| formula | symmetry | system | method | remark | result |
|---|---|---|---|---|---|
| cubic PtAl2 | Fm-3m | dissolved Ir, rich limits set by the pure elements or spontaneous vacancies, ignoring other compounds | r²SCAN | this method missed its lab check | equilibrium activation energy for diffusion by the Al vacancy mechanism, relative to its most stable site (Pt-rich limit) 2.35 eV; activation energy for Al-vacancy-mediated diffusion at equilibrium under Al-rich conditions, referenced to the most stable site 7.84 eV |
| tetragonal TiAl3 | I4/mmm | dissolved Bi, rich limits set by the pure elements or spontaneous vacancies, ignoring other compounds | RPBE on r²SCAN geometries | the same calculation in r2SCAN missed its lab check; this route is in doubt | equilibrium activation energy for diffusion by the Al vacancy mechanism, relative to its most stable site (Ti-rich limit) 2.24 eV; activation energy for Al-vacancy-mediated diffusion at equilibrium under Al-rich conditions, referenced to the most stable site 2.76 eV |
| ScAl | Pm-3m | dissolved K, rich limits set by the pure elements or spontaneous vacancies, ignoring other compounds | optB86b-vdW on r²SCAN geometries | the same calculation in r2SCAN missed its lab check; this route is in doubt | equilibrium activation energy for diffusion by the Al vacancy mechanism, relative to its most stable site (Sc-rich limit) 3.02 eV; activation energy for Al-vacancy-mediated diffusion at equilibrium under Al-rich conditions, referenced to the most stable site 5.87 eV |
| cubic AuAl2 | Fm-3m | dissolved Ni, rich limits set by the pure elements or spontaneous vacancies, ignoring other compounds | RPBE on r²SCAN geometries | the same calculation in r2SCAN missed its lab check; this route is in doubt | equilibrium activation energy for diffusion by the Al vacancy mechanism, relative to its most stable site (Au-rich limit) 1.93 eV; activation energy for Al-vacancy-mediated diffusion at equilibrium under Al-rich conditions, referenced to the most stable site 4.44 eV |